Calculations on RbK2InP2 (Ibam) with r2SCAN+rVV10 yield a ΔH_f of -0.51 eV/atom.

With r2SCAN, for the best-conducting or the mean polarisation, we obtain for Sc2Zr2N2S3 (R-3m) a lowest plasmon energy for the electric field along the most conductive direction or averaged over directions of 18.85 eV.